First-principles data

| crystal | functional | shortest C-Al distance (adsorbate C, surface Al) [angstrom] | shortest C-Ru distance (adsorbate C, surface Ru) [angstrom] | shortest O-Al distance (adsorbate O, surface Al) [angstrom] | internal C-H bond length of the adsorbate [angstrom] | internal C-O bond length of the adsorbate [angstrom] | internal O-H bond length of the adsorbate [angstrom] |
|---|---|---|---|---|---|---|---|
| CHOH adsorbed on the Al-terminated RuAl(100) surface | rev-vdW-DF2 | 1.95 | 2.33 | 1.91 | 1.11 | 1.58 | 0.98 |